Simulation summary

compound; space group; case; functional; result
tetragonal lanthanum iridium sulfide La5IrS4; I4/m; Ir-193 Mossbauer data; r²SCAN+rVV10; "QS(Ir) -5.49 mm/s; iridium electric field gradient (V_zz) -35.6 ×10²¹ V/m²; EFG asymmetry parameter η at the Ir site 0.00"
Ni3VSe3S; R3m; -; HSE; computed min. direct gap 1.39 eV